Computed values

compound  space group  theory  remark  excess enthalpy over a mechanical mixture of Cm Cd$_3$Ga$_2$GeO$_8$ and Cm Zn$_3$Ga$_2$GeO$_8$ [meV/atom]
ZnCd$_2$Ga$_2$GeO$_8$  Cm, monoclinic  PBE+D3(BJ)  doubtful: it includes the strain energy of another functional's geometry  -13.94